Computed values

zinc blende SiGe, -1.6% equibiaxial strain in (001) by r2SCAN -> E_strain 5.924 meV/atom, mean in-plane stress σ∥ (positive = tensile) -2.802 GPa